Simulation summary

Within PBEsol, orthorhombic Zr4Cu2Au2AlGa3 (space group Cmm2) is found to have a bulk modulus K of 125 GPa. A Te atom occupying a S lattice site (site 3 of 7) in a sheet of ordered WS1.4Se0.6 (on 1 of 14 sublattice sites) was studied in PBEsol (remark: doubtful), where its ionization potential (IP) equals 5.5 eV. Within HSE06, Be substituting for Si in B20 NiSi (space group P213) (1 in 16) (remark: doubtful: it includes the strain energy of another functional's geometry) is found to have a substitution energy of -1.3 eV. Ta2VNi6Zn3 (space group Cmmm) was studied in PBEsol, where its bulk modulus K equals 195 GPa. Zr2NbTe6 (space group C2/m) was studied in vdW-DF2, where its atomic volume equals 35 Å^3/atom. Within r2SCAN, orthorhombic CsAg2Cl3 (space group Cmcm) is found to have an effective mass of electrons of 0.48 m_e. A neutral Cu vacancy (site 1 of 3) in Ba2Cu4GeSb3 (space group P-4m2) (30-atom cell) was studied in HSE12, where its average DOS within approximately ±0.4 eV of the Fermi level equals 0.303 states/eV per atom. Within HSE06, monoclinic CuInSTe (space group Cc) is found to have a computed smallest direct gap of 1.111 eV. the (10-11) hexagonal BaSi2 surface (space group P6/mmm) (17.3 Å thick film) was studied in PBEsol, where its average DOS within approximately ±0.2 eV of the Fermi level equals 0.405 states/eV per atom. Within r2SCAN, a neutral Sc monovacancy (10-fold site) in rhombohedral Sc7NiI12 (space group R-3) (calculated in a cell of 40 atoms) is found to have a maximum host-atom displacement of 0.195 Å. As measured, undoped Mg2SiO4 (forsterite, Pnma) has a band gap of 8.7 eV (300 K, normal-incidence specular reflectance). An Ir atom occupying a Mg lattice site (site 1 of 2) in trigonal Mg2SiO4 (space group P-3m1) (on 1 of 12 sublattice sites) was studied in HSE06, where its computed maximum gap around the Fermi energy equals 2.157 eV, its computed E_LUMO − E_HOMO equals 2.098 eV, its total magnetization of the cell equals 1 μB and its largest on-site spin moment equals 0.820 μB. C substituting for P (site 6 of 7) in Ga4Al4P7As (space group Cm) (1 in 21) was studied in PBEsol, where its substitution energy equals 2.3 eV. tetragonal ScAl3As4S16 (space group I-4) was studied in r2SCAN+D3(BJ)-ATM, where its atomic volume equals 24 Å^3/atom. Within r2SCAN+D3(BJ), a 2D sheet of rhombohedral TaS2H (space group R3m) (2 ML) is found to have a computed smallest direct gap of 2.578 eV. the (101) tetragonal Ag4Cu surface (space group I4/m) (10.0 Å thick film) was studied in LDA (remark: doubtful), where its average DOS within approximately ±0.2 eV of the Fermi level equals 0.332 states/eV per atom. Within LDA, rhombohedral MgSbSe3 (space group R-3) is found to have an atomic volume of 25 Å^3/atom. A 2D sheet of trigonal La2GeI2 (space group P-3m1) (thickness 1 layer) was studied in HLE17, where its EA equals 5.4 eV. the (0001) trigonal Pt2AuTe3 surface (space group P-3m1) (10.2 Å thick film) was studied in r2SCAN+SOC, where its electron work function equals 4.9 eV. An In atom occupying a Pd lattice site (4-fold site) in orthorhombic Y2Pd3RhGe4 (space group C222) (on 1 of 9 sublattice sites) was studied in r2SCAN+rVV10 (remark: doubtful: it includes the strain energy of another functional's geometry), where its substitution energy equals 1.5 eV. Within HSE06, neutral Sn on the Cu site in orthorhombic CuAlSnSe4 (space group Imma) (relative to the pure elements, supercell of 28 atoms) (remark: doubtful: it includes the strain energy of another functional's geometry) is found to have an E_form of 2.2 eV. orthorhombic Ti3Nb3Rh4Cu4Al2 (space group Fmm2) was studied in LDA (remark: doubtful: it includes the strain energy of another functional's geometry), where its mixing energy relative to Ti3Rh2Cu2Al and Nb3Rh2Cu2Al in the Pmm2 structure equals -5.411 meV/atom. Within PBEsol, a neutral He interstitial in Ir3B2 (space group Fdd2) (30-atom cell) is found to have an average DOS within approximately ±0.4 eV of the Fermi level of 0.550 states/eV per atom. the (100) tetragonal BaAg2InSe4 surface (space group I-42m) (3.6 Å thick film) was studied in r2SCAN+D3(BJ)-ATM+SOC, where its average DOS within approximately ±0.2 eV of the Fermi level equals 1.201 states/eV per atom. monoclinic BaAg2Bi2 (space group P21/m) was studied in PBEsol, where its lattice parameter a equals 4.954 Å, its b lattice parameter equals 4.892 Å, its c equals 11.63 Å, its ρ_calc equals 9.082 g/cm³, its mean nearest-neighbour distance equals 2.957 Å and its β (conventional cell) equals 90.83 deg.